Calculated properties

[r²SCAN] B impurity at the Σ7 (321)[-111] symmetric tilt grain boundary of face-centered cubic Ir, A = 0.83 nm² per solute (remark: not checked against measurements): E_seg^FS (interstitial site in bulk Ir → most stable site on either fracture surface, negative = bound) = -1.88 eV
[transition-state theory on rev-vdW-DF2//r²SCAN+rVV10] bare TiN(100), reaction MoCl5 → MoCl4* + Cl* at a full inhibitor layer of hexanethiol (bound by HexSH → C6H13S* + ½ H2; 5.6 per nm²), 1.78 nm² cell, gas at 10 Pa (remark: not checked against measurements; from a constrained structure, not a true saddle; its electronic state is in doubt; other bonds change too; the adsorbed precursor is ionized, so this holds only at about one per cell; the inhibitors move aside, over an unknown barrier; the product can fall back, so it assumes a further step that takes 1 s; the top may be a constrained point on the way into the layer; with estimated vibrations): log10(r_net / s⁻¹) per site at 250 °C, competing reactions neglected = -27.0, log10(r_net / s⁻¹) per site at 400 °C, competing reactions neglected = -21.2, log10(r_net / s⁻¹) per site at 550 °C, competing reactions neglected = -18.1
[B3LYP-D4/C-PCM] rupture of the silicon–carbon bond of the low-k organosilicate model compound SiF3-CH3 by the combined action of HF and H3O⁺ in an aqueous medium, microsolvated by 3 additional H2O, c(preassociated etchant) = 1 mol/L, associative path (remark: this method missed its lab check): G(top) − G(bottom) at 25 °C for the two points that set the ωB97M-V barrier = 165.8 kJ/mol
[transition-state theory on optB88-vdW//r²SCAN+rVV10 (no better than guessing on published processes)] bare W(110) surface versus an amorphous Si3N4 surface with 4.3 NH2 per nm² and 4.3 NH per nm², initial uptake of bis(ethylbenzene)molybdenum after the inhibitor acetylacetone (enol) (100 Pa; a layer with a one-molecule gap in each cell wherever it stays), precursor pressure of 10 Pa (remark: r2SCAN+rVV10 missed its lab check on sticking probabilities; first steps on ideal surfaces, not a film's selectivity; one patch of a glass that a learned potential made; the slab has a lower form; this approach missed its lab check on selectivity; uptake on Si3N4 is rough): log10 of the uptake rate ratio of W(110) to Si3N4 at 150 °C = 9.3, log10 of the uptake rate ratio of W(110) to Si3N4 at 250 °C = 8.9, log10 of the uptake rate ratio of W(110) to Si3N4 at 350 °C = 8.5
[optB88-vdW//rev-vdW-DF2] an adlayer of CO on Mo/N-terminated β-Mo2N(001), 1.08 nm² cell (remark: not checked against measurements; the surface itself rearranges; a forced packing, past saturation): average adsorption energy per adsorbate at a coverage of 16.7 nm⁻² (negative if bound) = -0.77 eV
[HSE06-D3//r²SCAN+rVV10] SiCl4 on clean In0.5Ga0.5As(110), associative (non-dissociative) adsorption at 0.69 nm⁻² (remark: the same calculation in r2SCAN+rVV10 missed its lab check; the alloy is an ordered stand-in; at best metastable, as a reacted form is lower in r2SCAN+rVV10): Ead (negative values indicate attraction to the surface) = -0.69 eV
[PBEsol] wurtzite Al0.67Sc0.33N containing 16.7 at.% lutetium relative to total cations, 0 GPa, one Al24Sc16Lu8N48 quasirandom supercell, lowest of the unconstrained ferroelectric switching paths found, 48 formula units (remark: not checked against measurements): energy barrier for polarization reversal = 26.1 meV per formula unit
[ωB97M-V//PBE0-D3(BJ)] gas-phase reaction CoCp(C4H6) → CoCp + butadiene, C4H6: butadiene (remark: not checked against measurements; unsure, as CCSD(T) disagrees): reaction enthalpy for bond cleavage at 298 K = 216.7 kJ/mol, reaction Gibbs free energy at 298 K and 1 bar = 159 kJ/mol, reaction Gibbs free energy at 500 K and 1 bar = 118 kJ/mol, reaction Gibbs free energy at 700 K and 1 bar = 78 kJ/mol
[ωB97X-D3(BJ)] an intermediate of the gas-phase ligand exchange SiBr4 + AlH(CH3)2 → SiHBr3 + Al(CH3)2Br, singlet, with both the old and the new bonds: aluminum–bromine distance for the bond that the reaction forms = 2.46 angstrom, bond order (Mayer) of the Al–Br bond formed on going from reactants to products = 0.57
[rev-vdW-DF2] adsorbed SiH2F2 on Mo(110) (remark: this method missed its lab check; some starts fell apart, so it may be short-lived): adsorption energy, with more negative values meaning stronger binding = -2.09 eV, formation energy referenced to gas-phase HF, SiH4 and H2 = -4.56 eV
[PBEsol + a Boltzmann size-effect model] TaPd2 (Immm), grain-boundary-free, perfectly rough surfaces (p = 0), orientationally averaged (remark: not checked against measurements; its bulk resistivity comes from a calculation that missed its lab check): resistivity of a 5 nm wide square wire at 295 K = 41.5 μΩ cm, resistivity of a 10 nm wide square wire at 295 K = 28.8 μΩ cm, resistivity of a 20 nm wide square wire at 295 K = 22.3 μΩ cm, resistivity of a 50 nm wide square wire at 295 K = 18.4 μΩ cm
[r²SCAN on r²SCAN+rVV10 geometries] (2×2)-O/Ru(0001) (0.25 ML, hcp hollow), C atom (bonded to 3 H and Pt, and to Ru of the surface) of intact adsorbed Pt(MeCp)Me3, surface concentration Γ = 0.99 nm⁻² (remark: partly dissociated, with a bond stretched by over 18%): ground-state Bader charge of C = -0.19 e, QTAIM charge of C in the presence of the core hole, including the hole's charge = -1.07 e, core-hole-induced increase in the adsorbate's Bader electron count (overestimates CT) = 0.63
[one-shot HSE06 on r²SCAN+rVV10 orbitals and geometries] free-standing wurtzite (P6_3mc) AlN(0001) slab with 6 cation layers, 2×2 slab, F⁻ on the positive side and H⁺ on the negative side, each at a coverage of 2 per 33 Å² (remark: not checked against measurements; includes the effect of the field from its faces' net charge): slab energy in excess of the bulk crystal and free HF at 0 K, divided by the total area of both surfaces = 0.783 J/m², energy above the bulk hexagonal wurtzite phase (P63mc) plus free HF at 0 K = 135.8 meV per cation
[DD-RSH-CAM] 1T-HfS2 (P-3m1), interstitial H: shortest H–S bond length, q = +1 = 1.36 angstrom, shortest H–Hf bond length, q = -1 = 2.03 angstrom
[rev-vdW-DF2] AlHI* → AlH* + I* on Al/Rh-terminated RhAl(110) (remark: this method puts whole depositions too far uphill; a bond is so stretched that an adsorbate may be little more than its pieces): ΔEr (each adsorbed species calculated separately) = -0.10 eV
[r²SCAN+rVV10//rev-vdW-DF2] reaction CuCl* → Cu* + Cl* on Al-terminated θ-CuAl2(001) precovered with 2.7 Al per nm², 1.46 nm² of surface per periodic cell (remark: the same calculation in rev-vdW-DF2 missed its lab check on clean surfaces' barriers; the saddle has no imaginary mode on a rigid slab): activation energy of the reverse reaction from the separately adsorbed products = 0.48 eV, apparent activation energy relative to the gas-phase reactant = -4.35 eV
[r²SCAN-D4//PBE0-D3(BJ)] gas-phase reaction PH2(NEtMe) → PH2(NHMe) + C2H4 (remark: not checked against measurements): one-step activation enthalpy at 298 K = 269.8 kJ/mol
[HSE06 (partly with r²SCAN force constants) + T-matrix and Boltzmann transport] zinc-blende GeSi (F-43m), Ca on Si's site, ordered model, charge -2, Ca relaxed off the site, no free-carrier scattering, 1e20 defects/cm³ (remark: the same calculation in r2SCAN missed its lab check on dopants that give free carriers; from a small supercell, whose images affect the defect strongly; the real, disordered material conducts heat much less well): drop in κ_lat at T = 300 K = 74 %, 300 K thermal resistivity rise due to defects = 21 m K/kW
[HSE06] B4 zinc oxide, H–Cu complex (H_i–Cu_Zn), charge +1, spin 1/2, about Cs symmetry, nucleus: Zn with 4 O at 1.97 to 2.02 Å, 3.56 Å from the atom with the most spin (remark: the isotropic part lacks core polarization): smallest-magnitude principal value of the ⁶⁷Zn hyperfine tensor = -0.21 MHz, ⁶⁷Zn HFC tensor eigenvalue of intermediate magnitude = 0.31 MHz, largest-magnitude principal value of the ⁶⁷Zn hyperfine tensor = 2.04 MHz
[r²SCAN] polar orthorhombic ZrO2 (space group 29) with a cation-site Ti fraction of 25%, no applied stress, one quasirandom Zr24Ti8O64 supercell, single-domain homogeneous reversal, Pbcm-mediated, O crossing from one side of the cation planes to the other (remark: not checked against measurements): energy offset of the reversed-polarization state from the starting state, without dopant migration = 6.0 meV per formula unit, Ps = ΔP/2 along the c axis = 93.7 μC/cm²
[r²SCAN] monoclinic HfO2 (P21/c), Ru on Hf's site, in its lowest form at each charge (remark: not checked against measurements): charge-state +1 relaxation volume, Fermi level pinned to the valence band edge = -2.6 Å^3, V_rel (q = +1, EF = CBM) = -1.8 Å^3
[CCSD(T)//ωB97X-D3(BJ)] electron attachment to an isolated Lu(OH)2 molecule with dissociation into neutral Lu(OH) and the OH⁻ anion (remark: not checked against measurements): 0 K thermochemical limit for the reaction = 2.65 eV
[LAK on r²SCAN geometries] ZnO (P63mc) with Ga on 2.78% of the Zn sites (1.2×10²¹ cm⁻³), periodic array of neutral dopants, at the undoped r2SCAN lattice, no spin-orbit coupling (remark: not checked against measurements): penetration of the Fermi level into the conduction band of the impurity-free host with as many electrons in a uniform positive background = 1.185 eV
[CCSD(T)//ωB97X-D3(BJ)] gas-phase dissociative electron attachment e⁻ + Ti(NH2)(NMe2) → Ti(NH2)⁻ + NMe2 (remark: not checked against measurements; a structure keeps a stray imaginary mode): 0 K thermochemical limit for the reaction = 2.95 eV